DFT results

Compound & Symmetry & Functional & Average volume per atom [Å^3/atom] \\
\hline
HgMgS$_2$ & I$\bar{4}$2d, tetragonal & HSE06 hybrid DFT & 24.2 \\